{"compound": "gas-phase reaction W(CO)5(PF3) → W(CO)4(PF3) + CO", "method": "PBE0-D3(BJ)", "W-C distance to the leaving ligand in the reactant [Å]": 2.046, "total Wiberg-Mayer bond order to the leaving ligand": 0.83, "relaxed force constant of the bond that breaks [N/m]": 245, "Bader charge on the leaving ligand in the reactant [e]": -0.26, "electronic dissociation energy to unrelaxed fragments [kJ/mol]": 226}